First-principles data

Task: estimate the GGA-PBEsol result for Ni at the Σ17 (410)[001] symmetric tilt grain boundary in fcc Cu (1.26 solutes per nm² of boundary) (remark: the same calculation in r2SCAN missed its lab check; the solute's site lies off the boundary plane).
Answer: ΔE_seg of the lowest-energy segregation site vs. the most stable bulk Cu site (negative = favourable) 0.01 eV